Calculated properties

Formula; Symmetry; System; Method; Remark; Result
Br1 Cl3 O4 Pb4 Sr2; P1, No. 1; -1% equibiaxial strain in (001); rev-vdW-DF2; -; "hole effective mass m_h* harmonically averaged over directions 2.802 mₑ; strain energy 0.972 meV/atom; average in-plane stress (tensile positive) -0.498 GPa"
high-pressure clinoenstatite (magnesium metasilicate); C2/c, No. 15; -; TASK; doubtful; hole effective mass m_h* harmonically averaged over directions 2.901 mₑ
orthorhombic perovskite potassium niobate; -; -; TASK; doubtful; hole effective mass m_h* harmonically averaged over directions 1.691 mₑ
C22H32Se4; P-1, No. 2; -; PBEsol+D3(BJ); -; hole effective mass m_h* harmonically averaged over directions 1.493 mₑ
Ba3 O4 Pb1; Cmmm, No. 65; -; MGGAC; -; hole effective mass m_h* harmonically averaged over directions 0.767 mₑ
cubic KTO; -; -; HSE06; doubtful; hole effective mass m_h* harmonically averaged over directions 1.397 mₑ
calcite-type indium borate; -; [1-100] axis strained uniaxially by +2%; PBEsol; -; "hole effective mass m_h* harmonically averaged over directions 1.473 mₑ; strain energy 2.661 meV/atom; σ (uniaxial, tension positive) 4.298 GPa"
GaB3N4; Imm2; at 8 GPa; LDA; doubtful; hole effective mass m_h* harmonically averaged over directions 0.768 mₑ
Cs2GeTe2; Ibam; -; PBEsol; doubtful; hole effective mass m_h* harmonically averaged over directions 0.608 mₑ
Li2 O6 Se1 Si1; R3, No. 146; -; mBEEF; -; hole effective mass m_h* harmonically averaged over directions 3.094 mₑ
β-beryllium oxide; -; +2% equibiaxial strain in (100); LDA; -; hole effective mass m_h* harmonically averaged over directions 2.444 mₑ
O6 Sb2 Te1; Ccce, No. 68; -; r²SCAN; doubtful; hole effective mass m_h* harmonically averaged over directions 1.403 mₑ